{"compound": "AlB3N4", "space_group": "Pm, no. 6", "system": "uniaxial [100] strain of +2%", "method": "GLLB-SC", "remark": "doubtful", "mean electron mass [electron masses]": 0.60}